Simulation summary

Nb2CuBe2 [P4/mbm] was studied in r2SCAN meta-GGA, where its ρ equals 6.91 g/cm3, its atomization energy per atom equals 4.98 eV/atom and its N(E_F) equals 0.479 per eV per atom. Within r²SCAN+D4, ordered Hf0.5Ti0.5Br2 [Pmmn] is found to have a ρ of 6.31 g/cm3 and an E_hull (compound itself excluded from the hull) of 75 meV/atom. Within r2SCAN meta-GGA, YNbCo2Ge2Si2 [Immm] is found to have a ρ of 6.77 g/cm3, an atomization energy per atom of 5.25 eV/atom and a N(E_F) of 0.451 per eV per atom. Experimentally, SeO2 (selenolite, tetragonal, P42/mbc) has a density of 4.161 g/cm³ (299 K, X-ray diffraction). SeO2 [Pmc21] was studied in r2SCAN meta-GGA, where its ρ equals 3.72 g/cm3, its E_hull (compound itself excluded from the hull) equals 42 meV/atom and its atomization energy per atom equals 3.40 eV/atom. NaTcO3 [Pm-3m] was studied in r2SCAN meta-GGA, where its ρ equals 5.02 g/cm3, its E_hull (compound itself excluded from the hull) equals 5 meV/atom and its N(E_F) equals 0.41 per eV per atom. Nb3GaB5 [P-62m] was studied in r2SCAN meta-GGA, where its ρ equals 7.15 g/cm3, its E_hull (compound itself excluded from the hull) equals 254 meV/atom, its atomization energy per atom equals 6.35 eV/atom and its N(E_F) equals 0.38 per eV per atom. Experimentally, Y2Se3 (Fddd) has a density of 5.13 g/cm³. Y2Se3 [Cmcm] was studied in r²SCAN+D4, where its ρ equals 5.35 g/cm3 and its E_hull (compound itself excluded from the hull) equals 32 meV/atom. Within r2SCAN meta-GGA, CaMn2As2 [I4/mmm] is found to have a ρ of 4.87 g/cm3 and an atomization energy per atom of 3.69 eV/atom.